Calculated properties

Calculations on lanthanum iron cobalt silicide (LaFeCoSi$_2$) (I-4m2, #119) with DFT-r2SCAN yield a d(log moment)/d(log volume) of 5.68 and an incompressibility K of 91.0 GPa. Calculations on the Sc-Ir-Al compound Sc$_4$IrAl (F-43m, #216) with DFT-r2SCAN yield a d(log moment)/d(log volume) of 3.26 and an incompressibility K of 86.1 GPa. Calculations on the La-Y-Bi compound LaY$_2$Bi$_2$ (P4/mbm, #127) with r2SCAN+rVV10 yield a d(log moment)/d(log volume) of 0.87 and an incompressibility K of 57.8 GPa. With DFT-r2SCAN, we obtain for the La-Sc-Sn compound La$_9$ScSn$_2$ (P4/mmm, #123) a d(log moment)/d(log volume) of 6.43 and an incompressibility K of 35.0 GPa. With DFT-r2SCAN, we obtain for titanium vanadium germanide (Ti$_2$VGe) (P4/mmm, #123) a d(log moment)/d(log volume) of 3.46 and an incompressibility K of 122 GPa. Calculations on the Cr-Fe compound CrFe$_5$ (C2/m, #12) with DFT-r2SCAN yield a d(log moment)/d(log volume) of 0.94 and an incompressibility K of 152 GPa. Calculations on Fe2Pd3Pt (Cmmm) with DFT-r2SCAN yield a d(log moment)/d(log volume) of 0.35 and an incompressibility K of 192 GPa. Calculations on Sr$_2$Bi$_2$Ti$_2$OF$_2$ (I4/mmm, #139) with DFT-r2SCAN yield a d(log moment)/d(log volume) of 1.34 and an incompressibility K of 64.4 GPa. Calculations on the Mn-Pt compound MnPt$_3$ (Cmmm, #65) with DFT-r2SCAN yield a d(log moment)/d(log volume) of 0.38 and an incompressibility K of 224 GPa. With DFT-r2SCAN, we obtain for the Mn-Co-Pd compound MnCoPd$_6$ (P4/mmm, #123) a d(log moment)/d(log volume) of 0.14 and an incompressibility K of 171 GPa. With DFT-r2SCAN, we obtain for Mn$_2$Co$_2$RhPtAl$_2$ (P-4m2, #115) a d(log moment)/d(log volume) of 0.58 and an incompressibility K of 182 GPa. With r2SCAN+U, we obtain for Cr$_2$AsO$_6$ (P4$_2$/mnm, #136) a d(log moment)/d(log volume) of 0.60 and an incompressibility K of 241 GPa. With DFT-r2SCAN, we obtain for Sr2ZnSi (Amm2) a d(log moment)/d(log volume) of 0.74 and an incompressibility K of 34.4 GPa. Calculations on the Fe-Ir compound FeIr$_2$ (Cmcm, #63) with DFT-r2SCAN yield a d(log moment)/d(log volume) of 0.87 and an incompressibility K of 281 GPa. Calculations on the Nb-Co-Ru-Rh compound NbCoRuRh (Pmmm, #47) with DFT-r2SCAN yield a d(log moment)/d(log volume) of 2.20 and an incompressibility K of 237 GPa. With DFT-r2SCAN, we obtain for tantalum iron germanide (TaFeGe) (P-62m, #189) a d(log moment)/d(log volume) of 1.62 and an incompressibility K of 190 GPa.